1. Au₂CuCa₂ (Immm, orthorhombic): DFT (r2SCAN) compression modulus 66 GPa